First-principles data

We ran r2SCAN+rVV10 on Hg9Se in R-3m and found that its energy of formation is -0.03 eV per atom.
We ran r2SCAN+rVV10 on YI$_{3}$ in R$\bar{3}$, rhombohedral and found that its energy of formation is -1.62 eV per atom. Measurements on YI3 (R-3) find a formation enthalpy of -143.2 kcal/mol, or -1.552 eV/atom (298 K).